Calculated properties

the gas-phase dissociative ionization e⁻ + La(iPr-fmd) → La⁺ + iPr-fmd + 2 e⁻, iPr-fmd: N,N'-diisopropylformamidinato
functional: r²SCAN-D4//ωB97X-D3(BJ)
remark: not checked against measurements; a ground state's spin is unsure; an atom's spin-orbit lowering may be too small
thermochemical reaction threshold ΔE(0 K): 9.46 eV

the gas-phase dissociative electron attachment e⁻ + Mg(O2CH) → Mg + O2CH⁻
functional: ωB97M-V//ωB97X-D3(BJ)
remark: not checked against measurements
thermochemical reaction threshold ΔE(0 K): 0.03 eV

polar dissociation of an isolated WOBr3 molecule to WOBr2⁺ and Br⁻ by electron impact
functional: CCSD(T)//ωB97X-D3(BJ)
remark: not checked against measurements; some of this molecule's thresholds have a large triples correction
thermochemical reaction threshold ΔE(0 K): 8.34 eV

gas-phase dissociative electron attachment e⁻ + BH2(OtBu) → BH2⁻ + OtBu
functional: B2GP-PLYP-D3(BJ)//ωB97X-D3(BJ)
remark: not checked against measurements; a ground state's spin is unsure
thermochemical reaction threshold ΔE(0 K): 5.85 eV

dissociative electron attachment to gas-phase Pd(PF3)2 forming PF3⁻ and Pd(PF3)
functional: B2GP-PLYP-D3(BJ)//ωB97X-D3(BJ)
remark: not checked against measurements
thermochemical reaction threshold ΔE(0 K): 1.72 eV

dissociative electron capture by gaseous MoO2Cl2(OH2) to form the MoO2Cl2⁻ anion and neutral H2O
functional: B2GP-PLYP-D3(BJ)//ωB97X-D3(BJ)
remark: not checked against measurements
thermochemical reaction threshold ΔE(0 K): -2.02 eV

gas-phase ion-pair formation e⁻ + SiMe(NH2)3 → Si(NH2)3⁺ + CH3⁻ + e⁻
functional: B2GP-PLYP-D3(BJ)//ωB97X-D3(BJ)
remark: not checked against measurements
thermochemical reaction threshold ΔE(0 K): 9.28 eV

gas-phase dissociative electron attachment e⁻ + Sn(CH2tBu)Cl3 → Sn(CH2tBu)Cl2 + Cl⁻
functional: B2GP-PLYP-D3(BJ)//ωB97X-D3(BJ)
remark: not checked against measurements
thermochemical reaction threshold ΔE(0 K): 0.19 eV

electron-induced loss of a singly charged oxygen cation from gas-phase RuOI leaving neutral RuI and 2 free electrons
functional: r²SCAN-D4//ωB97X-D3(BJ)
remark: not checked against measurements; a ground state's spin is unsure
thermochemical reaction threshold ΔE(0 K): 18.90 eV

the gas-phase dissociative ionization e⁻ + MoCp(CO)3 → MoCp(CO)2 + CO⁺ + 2 e⁻
functional: r²SCAN-D4//ωB97X-D3(BJ)
remark: not checked against measurements
thermochemical reaction threshold ΔE(0 K): 16.12 eV

polar dissociation of an isolated CH2FCHF2 molecule to CH2FCHF⁺ and F⁻ by electron impact, parent molecule: 1,1,2-trifluoroethane
functional: B2GP-PLYP-D3(BJ)//ωB97X-D3(BJ)
remark: not checked against measurements
thermochemical reaction threshold ΔE(0 K): 10.12 eV

gas-phase dissociative electron attachment e⁻ + GaMeEt → GaMe + C2H5⁻
functional: r²SCAN-D4//ωB97X-D3(BJ)
remark: not checked against measurements
thermochemical reaction threshold ΔE(0 K): 1.64 eV

the gas-phase dissociative electron attachment e⁻ + GaF3(C2H4) → GaF2(C2H4)⁻ (as loosely held pieces) + F
functional: ωB97M-V//ωB97X-D3(BJ)
remark: not checked against measurements
thermochemical reaction threshold ΔE(0 K): 2.61 eV

gas-phase dissociative electron attachment e⁻ + GaBr3(SMe2) → GaBr2(SMe2) + Br⁻
functional: B2GP-PLYP-D3(BJ)//ωB97X-D3(BJ)
remark: not checked against measurements
thermochemical reaction threshold ΔE(0 K): 0.57 eV

polar dissociation of an isolated PbF2 molecule to PbF⁺ and F⁻ by electron impact
functional: ωB97M-V//ωB97X-D3(BJ)
remark: not checked against measurements
thermochemical reaction threshold ΔE(0 K): 8.61 eV

gas-phase dissociative ionization e⁻ + IrCp(C2Me2) → IrCp⁺ + MeC≡CMe + 2 e⁻, C2Me2: 2-butyne
functional: PBE0-D3(BJ)//ωB97X-D3(BJ)
remark: not checked against measurements
thermochemical reaction threshold ΔE(0 K): 10.90 eV

the gas-phase dissociative electron attachment e⁻ + SF5Cl → SF4Cl + F⁻
functional: PBE0-D3(BJ)//ωB97X-D3(BJ)
remark: not checked against measurements
thermochemical reaction threshold ΔE(0 K): 0.51 eV

gas-phase ion-pair formation e⁻ + Zr(MeCp)(OMe) → Zr(OMe)⁺ + MeCp⁻ + e⁻
functional: r²SCAN-D4//ωB97X-D3(BJ)
remark: not checked against measurements
thermochemical reaction threshold ΔE(0 K): 8.72 eV

Br atom elimination from GeH3Br upon gas-phase electron capture to leave the GeH3⁻ anion
functional: B2GP-PLYP-D3(BJ)//ωB97X-D3(BJ)
remark: not checked against measurements
thermochemical reaction threshold ΔE(0 K): 1.97 eV

gas-phase dissociative electron attachment e⁻ + AlH(NMe2)2 → Al(NMe2)2 + H⁻
functional: CCSD(T)//ωB97X-D3(BJ)
remark: not checked against measurements
thermochemical reaction threshold ΔE(0 K): 2.99 eV

electron-impact ion-pair formation from gas-phase HfCl3(NiPr2) yielding HfCl3⁻ and rearranged NiPr2⁺
functional: PBE0-D3(BJ)//ωB97X-D3(BJ)
remark: not checked against measurements
thermochemical reaction threshold ΔE(0 K): 8.17 eV

polar dissociation of an isolated GeOCl molecule to GeO⁺ and Cl⁻ by electron impact
functional: ωB97M-V//ωB97X-D3(BJ)
remark: not checked against measurements
thermochemical reaction threshold ΔE(0 K): 8.49 eV

Ni(allyl)(g) + e⁻ → Ni(g) + allyl⁻(g)
functional: PBE0-D3(BJ)//ωB97X-D3(BJ)
remark: not checked against measurements
thermochemical reaction threshold ΔE(0 K): 1.44 eV

the gas-phase dissociative ionization e⁻ + Si(nPr)(OMe)2 → Si(OMe)2⁺ + nPr + 2 e⁻
functional: B2GP-PLYP-D3(BJ)//ωB97X-D3(BJ)
remark: not checked against measurements
thermochemical reaction threshold ΔE(0 K): 9.96 eV